Crystal	Case	Method	Remark	Result
gas-phase reaction Hf(CH3)2Cp2 + B(OH)(OSiH3)2 → Hf(OB(OSiH3)2)(CH3)Cp2 + CH4	second reactant: a molecular model of boron's hydroxyl; surface modeled: silica	ωB97X-D3(BJ)	-	Hf-O bond length in the first product (bond formed by the reaction) 1.99 Å; Mayer bond index for the Hf-O bond formed in the first product 0.87; charge on Hf in the first product from Hirshfeld population analysis 0.59 e; H-C distance (new bond, second product) 1.10 Å; H–C Mayer bond order in the second product (new bond) 1.00
first transition state in the aqueous cleavage of the Hf-O bond of Hf(OH)3-OHf(OH)3 (a cluster model of HfO2) by acetic acid	3 further explicit waters, etchant at 1 mol/L, a path on which the metal first binds the new group; at this point: Hf-O forms	B3LYP-D4/C-PCM	-	Hf(central)–O(leaving) bond length 2.180 Å; modulus of the imaginary frequency ω$_{i}$ 63 cm⁻¹; Hf···O distance for the bond being formed 3.327 Å; entering group–reaction centre–leaving group angle 73 degrees
gaseous HfOCl2⁻	doublet, anion of: dichlorooxohafnium	ωB97X-D3(BJ)	-	distance between the hafnium and oxygen atoms 1.776 Å; distance from central Hf to ligand Cl 2.445 Å; θ(Cl–Hf–Cl) 120 degrees; Cl–Hf–O valence angle 114 degrees
gas-phase reaction Hf(CH3O)(MeCp)2(CH3) + SiH3OH → Hf(OSiH3)(CH3O)(MeCp)(CH3) + MeCpH	second reactant: a molecular model of a lone silanol, in its smallest model; surface modeled: silica; MeCpH: 1-methylcyclopentadiene	ωB97X-D3(BJ)	-	Hf-O bond length in the first product (bond formed by the reaction) 1.97 Å; Mayer bond index for the Hf-O bond formed in the first product 0.94; charge on Hf in the first product from Hirshfeld population analysis 0.71 e; H-C distance (new bond, second product) 1.11 Å; H–C Mayer bond order in the second product (new bond) 0.92
gaseous Hf(OEt)3⁺	singlet, cation of: triethoxohafnium	ωB97X-D3(BJ)	-	distance from central Hf to ligand O 1.874 Å; θ(O–Hf–O) 112 degrees
the fourth transition state in the aqueous cleavage of the Hf-O bond of Hf(OH)3-OHf(OH)3 (a cluster model of HfO2) by H2O2 (keeping its O-O bond)	3 further explicit waters, etchant at 1 mol/L, a path on which the metal first binds the new group; at this point: 2 H transfers	B3LYP-D4/C-PCM	-	Hf(central)–O(leaving) bond length 2.380 Å; modulus of the imaginary frequency ω$_{i}$ 781 cm⁻¹
gas-phase reaction HfCpCl3 + HOSiH2OSiH2OH → Hf(OSiH2OSiH2OH)Cl3 + CpH	second reactant: a molecular model of a pair of neighbouring silanols; surface modeled: silica	ωB97X-D3(BJ)	the new group bends back onto the metal, which a surface may not allow	Hf-O bond length in the first product (bond formed by the reaction) 1.93 Å; Mayer bond index for the Hf-O bond formed in the first product 1.04; H-O bond length in the first product (bond formed by the reaction) 0.97 Å; Mayer bond index for the H-O bond formed in the first product 0.90; charge on Hf in the first product from Hirshfeld population analysis 0.69 e
first intermediate in the aqueous cleavage of the Hf-O bond of Hf(OH)3-OTi(OH)3 (a cluster model of doped or mixed HfO2) by HF	3 further explicit waters, etchant at 1 mol/L, a path on which the metal first binds the new group; at this point: with the bond whole and a new group other than water on the metal	B3LYP-D4/C-PCM	-	Hf(central)–O(leaving) bond length 2.088 Å; d(Hf–F) of the new bond 1.992 Å; ∠(new bond, bond to LG) 96 degrees
second transition state in the aqueous cleavage of the Hf-O bond of HfF3-OSi(OH)3 (a cluster model of a silicate of Hf) by HCl	3 further explicit waters, etchant at 1 mol/L, its parts already together, a path on which the metal first binds the new group; at this point: Hf-O breaks	B3LYP-D4/C-PCM	-	Hf(central)–O(leaving) bond length 2.892 Å; modulus of the imaginary frequency ω$_{i}$ 90 cm⁻¹
gaseous Hf(OtBu)4⁻	doublet, anion of: tetrakis(tert-butoxo)hafnium	ωB97X-D3(BJ)	the ion is at best metastable	distance from central Hf to ligand O 2.026 Å; smallest O–Hf–O bond angle 90 degrees; maximum O-Hf-O angle 174 degrees
second intermediate in the aqueous cleavage of the Hf-O bond of Hf(OH)3-OHf(OH)3 (a cluster model of HfO2) by acetic acid	3 further explicit waters, etchant at 1 mol/L, a path on which the metal first binds the new group; at this point: with the bond whole and a new group other than water on the metal	B3LYP-D4/C-PCM	-	Hf(central)–O(leaving) bond length 2.658 Å
fourth intermediate in the aqueous cleavage of the Hf-O bond of Hf(OH)3-OZr(OH)3 (a cluster model of doped or mixed HfO2) by H3PO4	3 further explicit waters, etchant at 1 mol/L, a path on which the metal first binds the new group; at this point: with the bond whole and a new group other than water on the metal	B3LYP-D4/C-PCM	-	Hf(central)–O(leaving) bond length 2.416 Å
transition state of the gas-phase reaction HfCpCl3 + HOSiH2OSiH2OH → Hf(OSiH2OSiH2OH)Cl3 + CpH	singlet path, step 1 of 2; path: direct proton transfer from the second OH; second reactant: a molecular model of a pair of neighbouring silanols; surface modeled: silica	ωB97X-D3(BJ)	-	Hf–O distance (bond formed in the reaction) 2.32 Å; MBO of the Hf–O bond that forms in the reaction 0.35; H–C distance (bond formed in the reaction) 1.40 Å; MBO of the H–C bond that forms in the reaction 0.48; H–O distance (bond formed in the reaction) 2.95 Å; MBO of the H–O bond that forms in the reaction 0.00
TS3 (aqueous Hf–O cleavage by HF$_{2}$⁻, Hf(OH)$_{3}$-OHf(OH)$_{3}$ cluster model of HfO$_{2}$)	no further explicit waters, etchant at 1 mol/L, a path on which the metal first binds the new group; at this point: H transfer	B3LYP-D4/C-PCM	-	Hf(central)–O(leaving) bond length 2.063 Å; modulus of the imaginary frequency ω$_{i}$ 1381 cm⁻¹
gaseous HfOF⁻	singlet, anion of: fluorooxohafnium	ωB97X-D3(BJ)	-	distance between the hafnium and oxygen atoms 1.778 Å; distance between the hafnium and fluorine atoms 1.969 Å; F–Hf–O valence angle 114 degrees
fourth transition state in the aqueous cleavage of the Hf-O bond of Hf(OH)3-OHf(OH)3 (a cluster model of HfO2) by HF2⁻	2 further explicit waters, etchant at 1 mol/L, a path on which the metal first binds the new group; at this point: Hf-O breaks	B3LYP-D4/C-PCM	-	Hf(central)–O(leaving) bond length 3.314 Å; modulus of the imaginary frequency ω$_{i}$ 73 cm⁻¹
Hf(OH)$_{3}$-OZr(OH)$_{3}$ dissolved in water	starting structure, before any attack on the bond at the dash	B3LYP-D4/C-PCM	-	Hf(central)–O(leaving) bond length 1.969 Å
the fifth transition state in the aqueous cleavage of the Hf-O bond of Hf(OH)3-OZr(OH)3 (a cluster model of doped or mixed HfO2) by H2O2 (keeping its O-O bond)	3 further explicit waters, etchant at 1 mol/L, a path on which the metal first binds the new group; at this point: Hf-O breaks	B3LYP-D4/C-PCM	-	Hf(central)–O(leaving) bond length 2.919 Å; modulus of the imaginary frequency ω$_{i}$ 104 cm⁻¹
gas-phase reaction HfCpCl3 + Si(OCH3)(OSiH3)3 → Hf(CH3O)CpCl2 + SiCl(OSiH3)3	second reactant: a molecular model of a methoxy group; surface modeled: silica	ωB97X-D3(BJ)	-	Hf-O bond length in the first product (bond formed by the reaction) 1.90 Å; Mayer bond index for the Hf-O bond formed in the first product 1.13; charge on Hf in the first product from Hirshfeld population analysis 0.61 e; Si-Cl distance (new bond, second product) 2.06 Å; Si–Cl Mayer bond order in the second product (new bond) 1.12; Hirshfeld partial charge on Si at the reaction center of the second product 0.57 e
gas-phase reaction Hf(N(CH3)2)3Cp + Si(OH)(NH2)3 → Hf(OSi(NH2)3)(N(CH3)2)2Cp + HN(CH3)2	second reactant: a molecular model of a silanol on nitride; surface modeled: silicon nitride	ωB97X-D3(BJ)	-	Hf-O bond length in the first product (bond formed by the reaction) 1.97 Å; Mayer bond index for the Hf-O bond formed in the first product 1.00; charge on Hf in the first product from Hirshfeld population analysis 0.67 e; H-N distance (new bond, second product) 1.01 Å; H–N Mayer bond order in the second product (new bond) 0.98
third intermediate in the aqueous cleavage of the Hf-O bond of Hf(OH)3-OHf(OH)3 (a cluster model of HfO2) by HF2⁻	3 further explicit waters, etchant at 1 mol/L, a path on which the metal first binds the new group; at this point: with the bond whole and a new group other than water on the metal	B3LYP-D4/C-PCM	-	Hf(central)–O(leaving) bond length 2.204 Å